DFT results

an isolated pair of neutral Ti and Ag atoms (lowest electronic state found, relative to the separate atoms) was studied in scalar-relativistic ωB97M-V (remark: not checked against measurements), where its E_int at R = 1.2 Å equals 52.50 eV, its E_int at R = 1.3 Å equals 34.10 eV, its E_int at R = 1.4 Å equals 22.26 eV, its E_int at R = 1.5 Å equals 14.56 eV, its E_int at R = 1.6 Å equals 9.586 eV and its E_int at R = 1.8 Å equals 3.921 eV. Within r2SCAN on PBEsol geometries, randomly distributed Si vacancies in TaSi2 [#180] (c = 12.2/100 per lattice site, or 18% relative to Si sites only) is found to have a density of states at the Fermi level of 0.39 states/(eV atom). Within ωB97M-V/SMD//B3LYP-D4, the reaction of H2O with Si(OH)3(SiH2OH) in water to give SiH3(OH) and Si(OH)4 (1 M undissociated species in pure water, implicit solvent only) (remark: checked against only a few measurements) is found to have a reaction free energy at 25 °C of -138.9 kJ mol⁻¹ and an electronic reaction energy ΔE of -123.9 kJ mol⁻¹. An O atom (neighbours Ga at 1.83 Å (which has 4 O), Ga at 1.90 Å (4 O), Ga at 2.06 Å (5 O); 2.39 Å from the defect) at an O vacancy holding one H (charge +1; as H on metal; the missing O was bonded to 4 Ga; nearest metals Ga at 1.8 Å, Ga at 2.1 Å, Ga at 2.2 Å, Ga at 2.3 Å and Ga at 3.4 Å) in Ga2O3 in the amorphous phase was studied in LAK on r2SCAN geometries (remark: such values missed their lab check; a learned potential made the glass), where its C_Q(¹⁷O) equals 6.20 MHz and its asymmetry η_Q of the quadrupole coupling tensor equals 0.26.